Calculated properties

Compound & System & Theory & Remark & Lower limit of log10 of the uptake rate on TiN(100) over that on SiO2 (350 °C) & Upper limit of log10 of the uptake rate on TiN(100) over that on SiO2 (350 °C) \\
\hline
bare TiN(100) versus amorphous SiO2 with 4.1 OH per nm² & initial uptake of Mo(CO)6 with no inhibitor, precursor at 10 Pa & transition-state theory on optB88-vdW//r2SCAN+rVV10 (no better than guessing on published processes) & r2SCAN+rVV10 missed its lab check on sticking probabilities; first steps on ideal surfaces, not a film's selectivity; one patch of a glass that a learned potential made; the limits are for a further step that takes 1 s or no time; the slab has a lower form; this approach missed its lab check on selectivity; uptake on TiN(100) may be too high & 3.2 & 6.1 \\